Compound; Space group; Case; Method; Remark; Result
Y2ScGa9; P4/mmm; -; r²SCAN+SOC; -; density of states within about 0.4 eV of the Fermi energy 0.351 states/eV per atom
Ti3Mo2Pt intermetallic; No. 123; neutral platinum-on-molybdenum antisite defect, 24-atom cell, from the pure elements; r²SCAN+D3(BJ)-ATM; -; formation enthalpy -2.57 eV
La5YAs6; C2/m; neutral Y interstitial, 36-atom cell, from the pure elements; HSE06; doubtful: it includes the strain energy of another functional's geometry; formation enthalpy 2.38 eV
YNi2Zn4 intermetallic; No. 139; (1 0 1) facet, 11.7 Å film; MS0; doubtful: it includes the strain energy of another functional's geometry; specific surface energy 1.68 J/m²